First-principles data

We ran DFT (r2SCAN) on the oxygen vacancy with an added fluorine atom near the interface of orthorhombic Hf0.5Zr0.5O2(100) deposited on amorphous SiO2 (in o-Hf0.5Zr0.5O2, 1.8 Å away from interface 1) (remark: one site in one model; the defect moves or rebonds away from this site; not checked against measurements) and found that its binding energy (positive if bound) relative to interstitial F 3.5 Å into the orthorhombic Hf0.5Zr0.5O2 (Fermi level at the VBM of orthorhombic Hf0.5Zr0.5O2) is 1.41 eV and its binding energy (positive if bound) relative to interstitial F 3.5 Å into the orthorhombic Hf0.5Zr0.5O2 (Fermi level at mid-gap of orthorhombic Hf0.5Zr0.5O2) is 1.41 eV.